DFT results

Within DFT (r2SCAN), the Sc-Pd-Cu compound ScPd2Cu (space group P4/mmm) is found to have an elastic constant C13 of 119.3 GPa, an elastic constant C33 of 215.3 GPa, an elastic constant C44 of 61.47 GPa, a Poisson's ratio (Hill average) of 0.326, a longitudinal speed of sound in a polycrystal of 5.086 km/s and a transverse speed of sound in a polycrystal of 2.586 km/s.